Crystal  Case  Theory  Remark  Result
Si27C18O45H54 supercell representing low-k OSG (SiCOH) with 2 terminal methyls per 3 Si  one H2 molecule, at one cell's bottleneck, centred 1.58 Å from the nearest atom of the undisturbed glass, closest contact H to H 2.11 Å  PBE0-D3(BJ) on r2SCAN+rVV10 geometries  not checked against measurements; the glass is a bond-switching model  gas permeation barrier, taken as the maximum insertion energy along the easiest path through the glass with respect to the free gas 0.03 eV; ETS − E_min for diffusion (TS: highest point of the easiest path through the glass, min: lowest-energy site) 0.17 eV
amorphous SiO2 of low density  one Ar atom, at one cell's bottleneck, in a ring of 9 Si and 9 O atoms, centred 2.61 Å from the nearest atom of the undisturbed glass, closest contact Ar to O 2.83 Å  r2SCAN+rVV10  not checked against measurements; the glass is a bond-switching model  gas permeation barrier, taken as the maximum insertion energy along the easiest path through the glass with respect to the free gas 0.08 eV; ETS − E_min for diffusion (TS: highest point of the easiest path through the glass, min: lowest-energy site) 0.30 eV; change in the permeation barrier due to zero-point motion 0.01 eV